Calculated properties

r²SCAN predicts that KMoO2(AsO4) in Pnma has a square root of the a-axis mean-square displacement of K at 298 K of 0.152 Å, a root-mean-square displacement of potassium atoms along b at 298 K of 0.129 Å, a u_rms,∥c(K, 298 K) of 0.172 Å, a square root of the a-axis mean-square displacement of Mo at 298 K of 0.078 Å, a root-mean-square displacement of molybdenum atoms along b at 298 K of 0.072 Å and a u_rms,∥c(Mo, 298 K) of 0.084 Å.
r2SCAN+rVV10 gives Ba(OH)2·3H2O in Pnma, no. 62 a square root of the a-axis mean-square displacement of Ba at 298 K of 0.106 Å, a root-mean-square displacement of barium atoms along b at 298 K of 0.116 Å, a u_rms,∥c(Ba, 298 K) of 0.106 Å, a square root of the a-axis mean-square displacement of O at 298 K of 0.136 Å, a root-mean-square displacement of oxygen atoms along b at 298 K of 0.133 Å and a u_rms,∥c(O, 298 K) of 0.138 Å.
r²SCAN gives BaCaP4O12 in P2_1/c, no. 14 a square root of the a-axis mean-square displacement of P at 298 K of 0.082 Å, a root-mean-square displacement of phosphorus atoms along b at 298 K of 0.090 Å, a u_rms,∥c(P, 298 K) of 0.092 Å, a square root of the a-axis mean-square displacement of O at 298 K of 0.111 Å, a root-mean-square displacement of oxygen atoms along b at 298 K of 0.120 Å and a u_rms,∥c(O, 298 K) of 0.121 Å.
r2SCAN+rVV10 gives K2AuAsS4 in P21/m a square root of the a-axis mean-square displacement of As at 298 K of 0.140 Å, a root-mean-square displacement of arsenic atoms along b at 298 K of 0.127 Å, a u_rms,∥c(As, 298 K) of 0.112 Å, a square root of the a-axis mean-square displacement of S at 298 K of 0.186 Å, a root-mean-square displacement of sulfur atoms along b at 298 K of 0.174 Å and a u_rms,∥c(S, 298 K) of 0.138 Å.
r²SCAN gives Mn3Fe3Si2 in R3m, no. 160 a u_rms,∥c(Mn, 298 K) of 0.076 Å, an rms vibrational amplitude of manganese in a direction perpendicular to c at 298 K of 0.079 Å, a u_rms,∥c(Fe, 298 K) of 0.078 Å, an rms vibrational amplitude of iron in a direction perpendicular to c at 298 K of 0.078 Å, a u_rms,∥c(Si, 298 K) of 0.086 Å and an rms vibrational amplitude of silicon in a direction perpendicular to c at 298 K of 0.085 Å.
r2SCAN+U gives Ba2Fe2Ti4O13 in C2/m, no. 12 a square root of the a-axis mean-square displacement of Ti at 298 K of 0.067 Å, a root-mean-square displacement of titanium atoms along b at 298 K of 0.067 Å, a u_rms,∥c(Ti, 298 K) of 0.063 Å, a square root of the a-axis mean-square displacement of O at 298 K of 0.082 Å, a root-mean-square displacement of oxygen atoms along b at 298 K of 0.082 Å and a u_rms,∥c(O, 298 K) of 0.080 Å.
r2SCAN+rVV10 predicts that Sr2GeTe2S2 in P2_1/m, no. 11 has a square root of the a-axis mean-square displacement of Te at 298 K of 0.118 Å, a root-mean-square displacement of tellurium atoms along b at 298 K of 0.172 Å, a u_rms,∥c(Te, 298 K) of 0.107 Å, a square root of the a-axis mean-square displacement of S at 298 K of 0.115 Å, a root-mean-square displacement of sulfur atoms along b at 298 K of 0.101 Å and a u_rms,∥c(S, 298 K) of 0.115 Å.
r2SCAN+U predicts that Mn2FeNbO6 in R3, no. 146 has a u_rms,∥c(O, 298 K) of 0.086 Å and an rms vibrational amplitude of oxygen in a direction perpendicular to c at 298 K of 0.077 Å.